Computed values

| Formula | Symmetry | Case | Theory | Result |
|---|---|---|---|---|
| AuRhSn2 | P-3m1 | - | G₀W₀@r2SCAN | lifetime of electrons at 2 eV by G0W0 9.1 fs; inelastic mean free path of electrons at 2 eV by G0W0 8.4 nm; inelastic mean free path of electrons at 5 eV by G0W0 2.6 nm; lifetime of holes at 2 eV by G0W0 7.7 fs; inelastic mean free path of holes at 2 eV by G0W0 1.9 nm |
| MgRhSb | F-43m | - | G₀W₀@r2SCAN | lifetime of electrons at 2 eV by G0W0 3.8 fs; inelastic mean free path of electrons at 2 eV by G0W0 3.6 nm; inelastic mean free path of electrons at 5 eV by G0W0 1.7 nm; lifetime of holes at 2 eV by G0W0 3.9 fs; inelastic mean free path of holes at 2 eV by G0W0 0.7 nm |
| gamma′-AlCu3 | - | - | G₀W₀@r2SCAN | lifetime of electrons at 2 eV by G0W0 12.4 fs; inelastic mean free path of electrons at 2 eV by G0W0 14.0 nm; inelastic mean free path of electrons at 5 eV by G0W0 3.9 nm; lifetime of holes at 2 eV by G0W0 18.2 fs; inelastic mean free path of holes at 2 eV by G0W0 5.6 nm |
| LuCu4Al8 | I4/mmm | - | G₀W₀@r2SCAN | lifetime of electrons at 2 eV by G0W0 10.8 fs; inelastic mean free path of electrons at 2 eV by G0W0 8.0 nm; inelastic mean free path of electrons at 5 eV by G0W0 1.4 nm; lifetime of holes at 2 eV by G0W0 15.9 fs; inelastic mean free path of holes at 2 eV by G0W0 8.9 nm |
| AlSi2Zr2 | Immm | - | G₀W₀@r2SCAN | lifetime of electrons at 2 eV by G0W0 8.8 fs; inelastic mean free path of electrons at 2 eV by G0W0 4.6 nm; inelastic mean free path of electrons at 5 eV by G0W0 1.0 nm; lifetime of holes at 2 eV by G0W0 13.2 fs; inelastic mean free path of holes at 2 eV by G0W0 4.3 nm |
| Al4Ni3Pt | P4/mmm | - | G₀W₀@r2SCAN | lifetime of electrons at 2 eV by G0W0 10.4 fs; inelastic mean free path of electrons at 2 eV by G0W0 7.8 nm; inelastic mean free path of electrons at 5 eV by G0W0 2.9 nm; lifetime of holes at 2 eV by G0W0 5.5 fs; inelastic mean free path of holes at 2 eV by G0W0 0.9 nm |
| Al2BaMg5 | Immm | - | G₀W₀@r2SCAN | lifetime of electrons at 2 eV by G0W0 7.5 fs; inelastic mean free path of electrons at 2 eV by G0W0 4.3 nm; inelastic mean free path of electrons at 5 eV by G0W0 1.0 nm; lifetime of holes at 2 eV by G0W0 3.5 fs; inelastic mean free path of holes at 2 eV by G0W0 2.2 nm |
| Ca3Cu4Sn4 | Immm | - | G₀W₀@r2SCAN | lifetime of electrons at 2 eV by G0W0 9.8 fs; inelastic mean free path of electrons at 2 eV by G0W0 4.8 nm; inelastic mean free path of electrons at 5 eV by G0W0 0.8 nm; lifetime of holes at 2 eV by G0W0 5.9 fs; inelastic mean free path of holes at 2 eV by G0W0 1.6 nm |
| Ca2HgTl | Fm-3m | - | G₀W₀@r2SCAN | lifetime of electrons at 2 eV by G0W0 8.3 fs; inelastic mean free path of electrons at 2 eV by G0W0 3.7 nm; inelastic mean free path of electrons at 5 eV by G0W0 0.5 nm; lifetime of holes at 2 eV by G0W0 2.2 fs; inelastic mean free path of holes at 2 eV by G0W0 1.7 nm |
| NiSnZn | F-43m | - | G₀W₀@r2SCAN | lifetime of electrons at 2 eV by G0W0 9.7 fs; inelastic mean free path of electrons at 2 eV by G0W0 9.3 nm; inelastic mean free path of electrons at 5 eV by G0W0 3.2 nm; lifetime of holes at 2 eV by G0W0 4.9 fs; inelastic mean free path of holes at 2 eV by G0W0 0.72 nm |
| As3Sn4 | R-3m | - | G₀W₀@r2SCAN | lifetime of electrons at 2 eV by G0W0 12.5 fs; inelastic mean free path of electrons at 2 eV by G0W0 16.3 nm; inelastic mean free path of electrons at 5 eV by G0W0 2.62 nm; lifetime of holes at 2 eV by G0W0 11.9 fs; inelastic mean free path of holes at 2 eV by G0W0 9.9 nm |
| SbSe3Y4 | R-3m | start: r²SCAN | G₀W₀@r2SCAN | lifetime of electrons at 2 eV by G0W0 4.6 fs; inelastic mean free path of electrons at 2 eV by G0W0 2.09 nm; lifetime of holes at 2 eV by G0W0 11.1 fs; inelastic mean free path of holes at 2 eV by G0W0 4.5 nm; inelastic mean free path of electrons at 5 eV by G0W0 0.7 nm |
| CN3Ta4 | Pm-3m | - | G₀W₀@r2SCAN | lifetime of electrons at 2 eV by G0W0 6.6 fs; inelastic mean free path of electrons at 2 eV by G0W0 3.8 nm; inelastic mean free path of electrons at 5 eV by G0W0 1.5 nm; lifetime of holes at 2 eV by G0W0 8.1 fs; inelastic mean free path of holes at 2 eV by G0W0 7.3 nm |
| Au4CaGe2 | C2/m | - | G₀W₀@r2SCAN | lifetime of electrons at 2 eV by G0W0 12.3 fs; inelastic mean free path of electrons at 2 eV by G0W0 7.6 nm; inelastic mean free path of electrons at 5 eV by G0W0 1.4 nm; lifetime of holes at 2 eV by G0W0 10.6 fs; inelastic mean free path of holes at 2 eV by G0W0 6.8 nm |
| La2TeBr2 | R-3m | - | G₀W₀@r2SCAN | lifetime of electrons at 2 eV by G0W0 1.7 fs; inelastic mean free path of electrons at 2 eV by G0W0 0.3 nm; inelastic mean free path of electrons at 5 eV by G0W0 0.4 nm |
| CTi | Pm-3m | - | G₀W₀@r2SCAN | lifetime of electrons at 2 eV by G0W0 4.99 fs; inelastic mean free path of electrons at 2 eV by G0W0 2.2 nm; inelastic mean free path of electrons at 5 eV by G0W0 0.5 nm; lifetime of holes at 2 eV by G0W0 3.0 fs; inelastic mean free path of holes at 2 eV by G0W0 1.8 nm |
| IrMo3 | Pm-3n | - | G₀W₀@r2SCAN | lifetime of electrons at 2 eV by G0W0 6.6 fs; inelastic mean free path of electrons at 2 eV by G0W0 2.53 nm; inelastic mean free path of electrons at 5 eV by G0W0 1.1 nm; lifetime of holes at 2 eV by G0W0 7.9 fs; inelastic mean free path of holes at 2 eV by G0W0 2.4 nm |
| Al6LaRh | P4/mmm | - | G₀W₀@r2SCAN | lifetime of electrons at 2 eV by G0W0 18.8 fs; inelastic mean free path of electrons at 2 eV by G0W0 3.8 nm; inelastic mean free path of electrons at 5 eV by G0W0 1.1 nm; lifetime of holes at 2 eV by G0W0 8.0 fs; inelastic mean free path of holes at 2 eV by G0W0 3.17 nm |
| Mg3Ru2 | P4132 | - | G₀W₀@r2SCAN | lifetime of electrons at 2 eV by G0W0 4.4 fs; inelastic mean free path of electrons at 2 eV by G0W0 1.7 nm; inelastic mean free path of electrons at 5 eV by G0W0 0.7 nm; lifetime of holes at 2 eV by G0W0 5.9 fs; inelastic mean free path of holes at 2 eV by G0W0 0.9 nm |
| C2Mo2Ti | C2/c | - | G₀W₀@r2SCAN | lifetime of electrons at 2 eV by G0W0 7.1 fs; inelastic mean free path of electrons at 2 eV by G0W0 1.7 nm; inelastic mean free path of electrons at 5 eV by G0W0 0.5 nm; lifetime of holes at 2 eV by G0W0 6.8 fs; inelastic mean free path of holes at 2 eV by G0W0 2.2 nm |
| Mo6Nb | R-3m | - | G₀W₀@r2SCAN | lifetime of electrons at 2 eV by G0W0 13.3 fs; inelastic mean free path of electrons at 2 eV by G0W0 5.3 nm; inelastic mean free path of electrons at 5 eV by G0W0 1.3 nm; lifetime of holes at 2 eV by G0W0 13.6 fs; inelastic mean free path of holes at 2 eV by G0W0 5.9 nm |
| YHfN2 | R-3m | - | G₀W₀@r2SCAN | lifetime of electrons at 2 eV by G0W0 7.2 fs; inelastic mean free path of electrons at 2 eV by G0W0 6.2 nm; inelastic mean free path of electrons at 5 eV by G0W0 1.4 nm; lifetime of holes at 2 eV by G0W0 5.5 fs; inelastic mean free path of holes at 2 eV by G0W0 4.1 nm |
| S2Sc3Te2 | C2/m | - | G₀W₀@r2SCAN | lifetime of electrons at 2 eV by G0W0 2.1 fs; inelastic mean free path of electrons at 2 eV by G0W0 0.3 nm; inelastic mean free path of electrons at 5 eV by G0W0 0.7 nm; lifetime of holes at 2 eV by G0W0 9.4 fs; inelastic mean free path of holes at 2 eV by G0W0 3.0 nm |
| Ca3Al | Pm-3m | - | G₀W₀@r2SCAN | lifetime of electrons at 2 eV by G0W0 3.9 fs; inelastic mean free path of electrons at 2 eV by G0W0 1.1 nm; inelastic mean free path of electrons at 5 eV by G0W0 0.3 nm; lifetime of holes at 2 eV by G0W0 1.3 fs; inelastic mean free path of holes at 2 eV by G0W0 0.6 nm |
| SiW2 | I4/mcm | - | G₀W₀@r2SCAN | lifetime of electrons at 2 eV by G0W0 6.2 fs; inelastic mean free path of electrons at 2 eV by G0W0 2.4 nm; inelastic mean free path of electrons at 5 eV by G0W0 0.9 nm; lifetime of holes at 2 eV by G0W0 6.6 fs; inelastic mean free path of holes at 2 eV by G0W0 2.9 nm |
| orthorhombic GePt | - | - | G₀W₀@r2SCAN | lifetime of electrons at 2 eV by G0W0 9.4 fs; inelastic mean free path of electrons at 2 eV by G0W0 7.2 nm; inelastic mean free path of electrons at 5 eV by G0W0 2.3 nm; lifetime of holes at 2 eV by G0W0 13.1 fs; inelastic mean free path of holes at 2 eV by G0W0 5.7 nm |
| AlGa5Ti4 | P4/m | - | G₀W₀@r2SCAN | lifetime of electrons at 2 eV by G0W0 4.9 fs; inelastic mean free path of electrons at 2 eV by G0W0 1.1 nm; inelastic mean free path of electrons at 5 eV by G0W0 0.63 nm; lifetime of holes at 2 eV by G0W0 5.2 fs; inelastic mean free path of holes at 2 eV by G0W0 1.9 nm |
| Co8Ge | I4/mmm | start: r²SCAN | G₀W₀@r2SCAN | lifetime of electrons at 2 eV by G0W0 2.42 fs; inelastic mean free path of electrons at 2 eV by G0W0 1.4 nm; lifetime of holes at 2 eV by G0W0 4.5 fs; inelastic mean free path of holes at 2 eV by G0W0 0.6 nm; inelastic mean free path of electrons at 5 eV by G0W0 1.2 nm; ratio of majority to minority electrons' paths at 2 eV by G0W0 13.7 |
| AsLiZr | P4/nmm | - | G₀W₀@r2SCAN | lifetime of electrons at 2 eV by G0W0 4.6 fs; inelastic mean free path of electrons at 2 eV by G0W0 2.2 nm; inelastic mean free path of electrons at 5 eV by G0W0 0.7 nm; lifetime of holes at 2 eV by G0W0 7.8 fs; inelastic mean free path of holes at 2 eV by G0W0 2.16 nm |
| AuPdTe4 | P2/m | - | G₀W₀@r2SCAN | lifetime of electrons at 2 eV by G0W0 3.6 fs; inelastic mean free path of electrons at 2 eV by G0W0 1.6 nm; inelastic mean free path of electrons at 5 eV by G0W0 1.9 nm; lifetime of holes at 2 eV by G0W0 7.3 fs; inelastic mean free path of holes at 2 eV by G0W0 3.6 nm |
| CuGa3Ti5 | P63/mcm | - | G₀W₀@r2SCAN | lifetime of electrons at 2 eV by G0W0 3.6 fs; inelastic mean free path of electrons at 2 eV by G0W0 0.4 nm; inelastic mean free path of electrons at 5 eV by G0W0 0.3 nm; lifetime of holes at 2 eV by G0W0 3.1 fs; inelastic mean free path of holes at 2 eV by G0W0 0.7 nm |
| AsLa5S4 | I4/mmm | - | G₀W₀@r2SCAN | lifetime of electrons at 2 eV by G0W0 5.7 fs; inelastic mean free path of electrons at 2 eV by G0W0 0.3 nm; inelastic mean free path of electrons at 5 eV by G0W0 0.5 nm; lifetime of holes at 2 eV by G0W0 10.9 fs; inelastic mean free path of holes at 2 eV by G0W0 3.41 nm |